| Crystal | Method | Remark | Thermochemical reaction threshold ΔE(0 K) [eV] |
|---|---|---|---|
| reaction InCl3(AsH3)(g) + e⁻ → InCl2(AsH3)(g) + Cl⁻(g) | CCSD(T)//ωB97X-D3(BJ) | not checked against measurements | 0.39 |